Calculated properties

Task: estimate the N12 result for HP2-SiS₂.
Answer: calculated largest gap near EF 3.090 eV and calculated occupied-unoccupied gap 3.090 eV